Si0.5Ge0.5(100)-(2×1), with one H on each dimer atom, reaction Si-H* + TiCl4 → Si-TiCl3* + HCl (ligand exchange on a hydrogen-ended surface), 1.22 nm² cell by transition-state theory on HSE06-D3(BJ)//r2SCAN+rVV10 with a ωB97M-V cluster correction (remark: not checked against measurements; one random arrangement of the alloy) → log10(rate/s⁻¹) per free site from the gas at 1 Torr, 100 °C -13.1, log10(rate/s⁻¹) per free site from the gas at 1 Torr, 200 °C -9.9, log10(rate/s⁻¹) per free site from the gas at 1 Torr, 300 °C -7.8, log10(rate/s⁻¹) per free site from the gas at 1 Torr, 400 °C -6.2, log10 k_ads→TS (k in s⁻¹) at 100 °C -8.7, log10 k_ads→TS (k in s⁻¹) at 200 °C -4.2
diamond cubic Si [Fd-3m], Au on Si's site next to interstitial H, charge +1, C1 symmetry, local vibrational mode: the 2nd highest of 2, mainly a stretch of Si-H by DFT (r2SCAN) (remark: less sure, as it changed much in a smaller cell) → fraction of the mode's kinetic energy localized on the defect's H atom 0.95, kinetic energy fraction of the mode localized on a Si neighbor at 1.67 Å from the defect H 0.04, displacement angle θ relative to ⟨100⟩ (defect H) 24 °